DFT results

Formula, Symmetry, Case, Functional, Remark, Result
indium(II) sulfide, No. 58, +4.5% [010]/[001] shear strain, GLLB-SC, -, directional harmonic mean hole mass ⟨1/m_h*⟩⁻¹ 0.603 mₑ
LaCdPS, R-3m, -, DFT-PBEsol, -, directional harmonic mean hole mass ⟨1/m_h*⟩⁻¹ 0.632 mₑ
Au2BeSe3SiTe, No. 1, -, BEEF-vdW, -, directional harmonic mean hole mass ⟨1/m_h*⟩⁻¹ 0.268 mₑ
GaIn2N3, No. 71, -, MS-PBEl, -, directional harmonic mean hole mass ⟨1/m_h*⟩⁻¹ 0.650 mₑ
CdCu2O4, No. 88, -, DFT-r2SCAN, -, directional harmonic mean hole mass ⟨1/m_h*⟩⁻¹ 3.171 mₑ
GeSi7, No. 8, biaxially strained by +1.6% in the (010) plane, GFN1-xTB (tight binding), -, directional harmonic mean hole mass ⟨1/m_h*⟩⁻¹ 0.289 mₑ; strain energy 5.727 meV/atom; average in-plane stress (tensile positive) 2.520 GPa
Ruddlesden–Popper Ba3Hf2S7, No. 139, +3.6% [110]/[001] shear strain, DFT-PBEsol, -, directional harmonic mean hole mass ⟨1/m_h*⟩⁻¹ 0.756 mₑ; strain energy 2.550 meV/atom; σ_shear 0.894 GPa
Al2Mg3P4, No. 15, -, DFT-PBEsol, -, directional harmonic mean hole mass ⟨1/m_h*⟩⁻¹ 0.418 mₑ; modulus of rigidity (Hill average) 29.64 GPa; modulus of elasticity (Hill average) 76.42 GPa; ν_H 0.289; polycrystalline longitudinal sound velocity 6.498 km/s
As4CsN3O6, No. 191, +3.6% [1-100]/[11-20] shear strain, mBJ, doubtful, directional harmonic mean hole mass ⟨1/m_h*⟩⁻¹ 2.931 mₑ
InBiTa2O8, I-4, -, DFT-r2SCAN, -, directional harmonic mean hole mass ⟨1/m_h*⟩⁻¹ 1.691 mₑ
Al2MnO6Ti, No. 146, -, DFT-r2SCAN, not the ground state, directional harmonic mean hole mass ⟨1/m_h*⟩⁻¹ 2.255 mₑ; modulus of rigidity (Hill average) 104.8 GPa; modulus of elasticity (Hill average) 270.5 GPa; elastic stiffness coefficient c11 398.9 GPa; elastic stiffness coefficient c12 181.1 GPa; elastic stiffness coefficient c13 116.3 GPa
Sr2SnTiO6, P4/mmm, -, DFT-PBEsol, doubtful, directional harmonic mean hole mass ⟨1/m_h*⟩⁻¹ 1.071 mₑ
CdCsMg3Sb3, No. 25, -, DFT-r2SCAN, -, directional harmonic mean hole mass ⟨1/m_h*⟩⁻¹ 0.326 mₑ; modulus of rigidity (Hill average) 15.10 GPa; modulus of elasticity (Hill average) 37.46 GPa; ν_H 0.241; polycrystalline longitudinal sound velocity 3.177 km/s
HfO6Pb2Zr, No. 225, lattice fixed to that of Pb2HfTiO6, MS1, -, directional harmonic mean hole mass ⟨1/m_h*⟩⁻¹ 0.426 mₑ
Mg2C, Fm-3m, -0.75% biaxial strain in the (001) plane, optB88-vdW, -, directional harmonic mean hole mass ⟨1/m_h*⟩⁻¹ 0.659 mₑ
Sr2Ta2O7, Cmcm, -, DFT-PBEsol, doubtful, directional harmonic mean hole mass ⟨1/m_h*⟩⁻¹ 1.763 mₑ
FNa3Te, No. 221, biaxially strained by +1.5% in the (001) plane, PBEsol+D3(BJ), -, directional harmonic mean hole mass ⟨1/m_h*⟩⁻¹ 0.739 mₑ; strain energy 1.758 meV/atom; average in-plane stress (tensile positive) 1.191 GPa
LaNO2Ti, No. 51, -, DFT-PBEsol, -, directional harmonic mean hole mass ⟨1/m_h*⟩⁻¹ 0.424 mₑ
C10H6N4O4, No. 69, -, v2-sregTM, doubtful, directional harmonic mean hole mass ⟨1/m_h*⟩⁻¹ 1.839 mₑ
ClGaS, No. 38, -, SCAN+rVV10, -, directional harmonic mean hole mass ⟨1/m_h*⟩⁻¹ 1.544 mₑ
SSeW, No. 156, -, GFN1-xTB (tight binding), doubtful: it relaxed to a cell whose proportions differ from the given one's by over 8%, directional harmonic mean hole mass ⟨1/m_h*⟩⁻¹ 0.803 mₑ
BeHgPbSe3, No. 8, -, TM, -, directional harmonic mean hole mass ⟨1/m_h*⟩⁻¹ 0.719 mₑ
C4H10NO5Re, No. 29, at a pressure of 1.5 GPa, rVV10, doubtful, directional harmonic mean hole mass ⟨1/m_h*⟩⁻¹ 5.696 mₑ
BaRb2S4Zn2, No. 12, -, TASK, doubtful, directional harmonic mean hole mass ⟨1/m_h*⟩⁻¹ 1.282 mₑ